Calculated properties

| Crystal | Space group | Case | Theory | Remark | Result |
|---|---|---|---|---|---|
| Si2CN4 | Aea2 | Nb on Si's site | DD-RSH-CAM | less sure for a partly filled d or f shell; a charge may not be stable; the carriers may be the host's own; this method missed its lab check | transition level ε(2-/-) measured from the VBM 6.59 eV; transition level ε(2-/-) measured down from the CBM 0.87 eV; transition level ε(3-/2-) measured from the VBM 6.67 eV; transition level ε(3-/2-) measured down from the CBM 0.79 eV |
| 4H-carborundum | P6₃mc, No. 186 | Er on the Si site, 4H polytype, quasicubic silicon site, -1 charge state | r2SCAN + T-matrix | not checked against measurements; the defect's scattering is probably a little low; a charged defect's resonance can depend on the cell's size | first (lowest) phonon-scattering resonance frequency, from phase shifts, whether sharp or broad 3.0 THz |
| tetragonal hafnium(IV) oxide | - | Ni on the Hf site | DD-RSH-CAM | - | r_min(Ni–O), charge state q = -1 1.90 Å; Δr(Ni) from the lattice site, q = -1 0.00 Å; r_min(Ni–O), charge state q = -2 2.04 Å; Δr(Ni) from the lattice site, q = -2 0.24 Å; r_min(Ni–O), charge state q = -4 1.97 Å; Δr(Ni) from the lattice site, q = -4 1.07 Å |
| α-cristobalite SiO₂ (101) slab, NH₂ coverage 4.9 nm⁻² | - | etch step (*O)3Si(OH) + H2O(g) → (*O)2Si(OH)2 + *OH (H2O breaking the Si-O back bond), 1.63 nm² surface cell | HSE06-D3(BJ)//r2SCAN+rVV10 with a ωB97M-V cluster correction | not checked against measurements; the surface is metastable, as it has a lower form | energy change on adsorption of the intact reactant (negative if bound) -0.52 eV; E(product) − E(separated reactants) -0.02 eV |
| molybdenum monophosphide | P6̄m2, No. 187 | diffusion of interstitial F, along the [001] axis of most rapid transport, exposed to HF and H₂ at 1 bar each, treated as a dilute solid solution with no compound precipitation | r2SCAN + harmonic transition-state theory | not checked against measurements | log₁₀ of the permeability Φ (atoms m⁻¹ s⁻¹) at 100 °C -62.8; log₁₀ of the permeability Φ (atoms m⁻¹ s⁻¹) at 400 °C -26.7; log₁₀ of the permeability Φ (atoms m⁻¹ s⁻¹) at 800 °C -9.9 |
| loss of one H atom from adsorbed CH₃OH to the Mo(321) surface, leaving CH₃O* and H*, at a chlorine precoverage of 7.2 atoms per nm² | - | surface cell area 1.11 nm² | rev-vdW-DF2 | this method missed its lab check on clean surfaces' barriers | activation energy from the adsorbed reactant 0.28 eV; reverse activation energy relative to the separately adsorbed products 1.50 eV; ΔETS relative to the clean surface (gas-phase reference for both) 0.05 eV |
| Ru₂Al₃ | I4/mmm, No. 139 | antisite disorder, long-range order 0.50, with 1 for full order and 0 for random, initialized ferromagnetically, frozen ions, averaged over crystal directions | r2SCAN + Kubo-Greenwood on PBEsol geometries | not checked against measurements; a cell changed shape, which a film might not allow; this functional tends to overestimate metals' moments; relaxed without spin | spin-resolved residual resistivity for spin aligned with the starting magnetization 500 micro-ohm cm; residual resistivity ρ_↓ of the spin channel antiparallel to the initial magnetic moments 510 micro-ohm cm |
| O vacancy with 2 neighboring O replaced by 2 N, near the a-SiO₂/a-InGaZnO₄ interface | - | z = 0.3 Å into amorphous SiO₂, with z = 0 at interface 1 | HSE06 hybrid DFT | one site in one model; involves a charge at which two N have bonded as N2 or its anion; the defect moves or rebonds away from this site; includes a wider rearrangement of the stack; an unsure charge correction; this method missed its lab check | Et − Ev (+6/+4), a-InGaZnO₄ 0.89 eV; Et − Ev (+4/0), a-InGaZnO₄ 2.10 eV |
| amorphous multicomponent oxide with In, Ga and Zn cations in a mole ratio of 4:1:1 | - | In atom (neighbours O at 2.12, 2.14, 2.15, 2.17 and 2.24 Å; H at 2.07 Å; nearest metal In at 3.18 Å; 2.07 Å from the defect) at an O vacancy holding two H (charge +2; as one H on metal and a hydroxyl; the missing O was bonded to 3 In; nearest metals In at 2.1 Å, In at 2.1 Å, In at 2.2 Å, In at 3.0 Å and In at 3.5 Å) | HSE06 on r2SCAN geometries | such values missed their lab check, which had only other elements; a learned potential made the glass; the structure isn't a minimum in HSE06; the sign means little, as η is near 1 | C_Q (e²qQ/h) of ¹¹⁵In -111 MHz; EFG tensor asymmetry 0.99 |
| parallel bilayer of WGe2N4 in AbBcBbA AbBcBbA stacking | - | site letters run upward through the stack, cations lowercase and anions uppercase | DFT-LDA | not checked against measurements | E_rel vs. AbBcBbA BcCaCcB stacking 54.31 meV per unit cell; interlayer distance between facing atomic planes 3.573 Å |
| layered hexagonal GaN co-doped with 8.33 cat% Sr and 8.33 cat% Si, held flat | - | unstressed, disorder represented by a single Ga₄₀Sr₄Si₄N₄₈ quasirandom cell | r2SCAN meta-GGA | not checked against measurements | relative energy with respect to the wurtzite phase 465.2 meV per formula unit |
| CdI2-type hafnium(IV) sulfide | - | Ca on the Hf site, growth conditions chosen to minimise the dopant's formation energy, chemical potentials of -4.8 eV (Ca) and -5.1 eV (Hf) referenced to the elements | r2SCAN+rVV10 with HSE06 band edges | not checked against measurements | energy of formation for net charge -2 with the electron chemical potential at the VBM 3.62 eV; defect formation energy E^f for a mid-gap Fermi level 1.76 eV |
| conversion of adsorbed Rh(CH₂CHCH₂)₃ and adsorbed oxygen into adsorbed Rh(CH₂CHCH₂)₂ and adsorbed CH₂CH(CH₂)O on Rh(100) | - | - | harmonic transition-state theory on r2SCAN+rVV10//rev-vdW-DF2 | the same calculation in rev-vdW-DF2 missed its lab check on barriers; a bond is so stretched that an adsorbate may be little more than its pieces; the barrier may be far too high, as the path may not begin at the reactant's lowest pose; the path may not begin at the reactant's pose; DFT didn't follow the whole path | log10 of the forward reaction rate per site in s⁻¹ at unit coverages and 200 °C -0.2; log10 of the forward reaction rate per site in s⁻¹ at unit coverages and 300 °C 1.9; log10 of the forward reaction rate per site in s⁻¹ at unit coverages and 400 °C 3.4 |
| reaction Hf(N(CH3)2)3(NH3)* → Hf(N(CH3)2)2(NH3)* + N(CH3)2* on Hf/N-terminated HfN(100) | - | - | optB88-vdW//rev-vdW-DF2 | this method puts whole depositions too far uphill | ΔE of reaction with adsorbates at infinite separation -0.44 eV |
| amorphous multicomponent oxide with In, Ga and Zn cations in a mole ratio of 1:1:4 | - | O atom (bonded to 1 Ga and 3 Zn; 3.59 Å from the defect) at an O vacancy (charge 0; the missing O was bonded to 3 Zn; nearest metals Zn at 1.6 Å, Zn at 1.7 Å, Zn at 2.1 Å, Zn at 3.0 Å and Zn at 3.0 Å) | r2SCAN meta-GGA | such values missed their lab check; a learned potential made the glass | oxygen-17 quadrupolar coupling C_Q 4.11 MHz; EFG tensor asymmetry 0.48 |
| clean (0001) surface of cobalt | - | Cl atom (bonded to 3 Co of the surface; one of 4 alike) of reacted SnCl4 (split into Sn (on Co) and 4 × Cl (on Co)), adsorbed at a surface density of 1.19 × 10¹⁴ per cm² | r2SCAN on r2SCAN+rVV10 geometries | other products may be lower | Bader charge on Cl in the ground state -0.54 e; q_Bader(Cl) with the core hole (hole charge included) -0.04 e; extra electrons in the adsorbate's Bader volumes with the core hole relative to the ground state (overestimate of charge transfer) 0.61; initial-state Cl 2p3/2 CLS range over like atoms (max − min) 0.12 eV |
| reaction Pt(CH3)2(CO)2* → Pt(CH3)2(CO)* + CO* on Si-terminated PtSi(011) (axes b < a < c) precovered with 3.8 CH3 per nm² | - | surface cell area 1.58 nm² | harmonic transition-state theory on RPBE//rev-vdW-DF2 | may be too fast, as any rise to the separated fragments isn't counted | log10 of the reactive sticking coefficient at 300 °C, neglecting site blocking by the layer -7.3 |
| InGaZnO₄ quenched into the amorphous state at 270 K ps⁻¹ | - | Ga atom (bonded to 5 O; 3.55 Å from the defect) at interstitial H (charge +1; as a hydroxyl; nearest metals Ga at 2.4 Å, Zn at 2.5 Å, Ga at 3.2 Å, Ga at 3.3 Å and In at 3.4 Å) | HSE06 on r2SCAN geometries | such values missed their lab check; a learned potential made the glass | C_Q(⁷¹Ga) 11.8 MHz |
| amorphous Ga-Zn oxide (Ga:Zn = 2:1) | - | O atom (neighbours Ga at 1.81 Å (which has 4 O), Ga at 1.92 Å (4 O), Zn at 2.05 Å (3 O); 2.45 Å from the defect) at interstitial H (charge -1; as H on metal; nearest metals Zn at 1.6 Å, Ga at 1.9 Å, Ga at 2.9 Å, Ga at 2.9 Å and Ga at 3.0 Å) | r2SCAN meta-GGA | not checked against measurements; a learned potential made the glass; usually not the lowest form at this charge; without the cell's charged background, about 0.2 eV higher per unit of positive charge; with the core hole its sign may differ | initial-state chemical shift of the O 1s binding energy from its mean in the defect-free film -0.68 eV; initial-state ΔBE(O 1s) vs. the same atom without the defect -1.10 eV |
| tantalum diboride | P6/mmm, No. 191 | Cl at an interstitial site, lowest-energy site, Cl coordinated by 1 B, relative to gas-phase Cl₂ | r2SCAN meta-GGA | not checked against measurements; the real crystal is probably full of vacancies, unlike this ideal one; the small cell strains the interstitial, raising its energy | E_sol (no ZPE) 11.20 eV; ZPE-corrected solution energy 11.27 eV |
| Ir(111)-(2×2) with 0.25 ML of O in fcc sites | - | C atom (in C7H9Ru; bonded to H, 2 C and Ru; one of 4 alike) of the adsorbed product of the step Ru(EtCp)2 → Ru(EtCp)* + EtCp*, adsorbed at a surface density of 0.98 × 10¹⁴ per cm² | r2SCAN ΔSCF on r2SCAN+rVV10 geometries | its lab check passed, but had no case like this; the product may have lower forms | C 1s binding energy (referenced to the Fermi level, calibrated to one measured line) 284.34 eV |
| SiH₃N(CH₃)₂ on Mo₃Si(110) with Si termination and an Mo precoverage of 17.7 per nm² | - | surface cell area 1.35 nm² | rev-vdW-DF2 | it may split as it lands | net charge of the adsorbed species by Bader analysis -0.75 e; adsorption-induced work function change -0.21 eV; highest harmonic vibrational frequency of the adsorbate 3035 cm⁻¹ |
| anatase titanium(IV) oxide | I4₁/amd, No. 141 | Mn on the Ti site, net magnetization 2 μB (q = +1), 3 μB (q = 0) | r2SCAN meta-GGA | the same atoms are lower as another defect; the spin is unsure; may be a broken-symmetry spin state; the host itself traps this carrier about as well; this method missed its lab check | transition level ε(0/+) measured from the VBM 0.07 eV; donor ionization energy (0/+) 2.45 eV |
| gallium monoarsenide | - | complex of Be on the Ga site and an As-site vacancy, net magnetization 1 μB (q = -1), 0 μB (q = -2) | DD-r2SCAN | one charge is never the lowest (negative U); the pair isn't bound at some charges; one vibration describes it poorly; such values missed their lab check | S (q = -1, from the q = -2 geometry) 45; accepting-mode phonon energy ħΩ for charge state -1, along the -1/-2 configuration coordinate 9 meV; S (q = -2, from the q = -1 geometry) 38; accepting-mode phonon energy ħΩ for charge state -2, along the -1/-2 configuration coordinate 13 meV; luminescence band width at 0 K for capture of a hole by the defect with charge -2 0.12 eV |